Simulation summary

compound, symmetry, case, functional, remark, volume change per Si atom (from the pure host) [Å³]
InP, F-43m, "ordered alloy with Si on 1 of 8 In sites, neutral In7SiP8 cell of symmetry F-43m", r²SCAN, good to about 1 Å³, -11.3